Formula, Space group, Functional, Result
ytterbium cobalt ruthenium oxide Yb2CoRuO6, No. 2, HSE06, calculated direct band gap 1.80 eV
calcium ruthenium nitride Ca2RuN2, No. 12, r2SCAN, mean Ca Bader volume 12.9 Å^3; mean Ru Bader volume 23.4 Å^3; mean N Bader volume 14.9 Å^3
uranium cobalt boride UCo4B, No. 191, r2SCAN, bare Drude plasma energy 3.29 eV; unscreened plasma energy (minimum over polarisation directions) 2.79 eV; lowest plasmon frequency 15.80 eV; total solar absorptance of an opaque surface 38 %; luminous transmittance of a 10 nm thick film 15 %; width of the photon-energy range with hyperbolic dispersion 0.00 eV
intermetallic Ca4PdAl3, No. 25, r2SCAN, E_form -0.38 eV/atom
Ba2FeTiO6, Fm-3m, r²SCAN+U, magnetic moment 0.40 Bohr magnetons per atom
Ca3(BO3)2, Pnnm, r²SCAN shifted to the HSE06 gap, zero-frequency electronic refractive index 1.67; high-frequency dielectric constant 2.79; index of refraction at 589 nm 1.68; zero-frequency electronic birefringence Δn(0) 0.015; birefringence at 589 nm 0.016; Vd 62
Tl5At2Br3, No. 12, r²SCAN+rVV10, shortest Tl–Br bond length 3.18 Å; shortest Tl–At bond length 3.56 Å
SrCu2SiS4, No. 23, r2SCAN, principal component of the electric field gradient at the strontium site 1.98 ×10²¹ V/m²; electric field gradient asymmetry η at the strontium nucleus 0.33; absolute value of eQV_zz/h at the strontium nucleus 14.6 MHz; highest nuclear quadrupole resonance frequency of strontium 2.41 MHz; principal component of the electric field gradient at the copper site -8.65 ×10²¹ V/m²; electric field gradient asymmetry η at the copper nucleus 0.33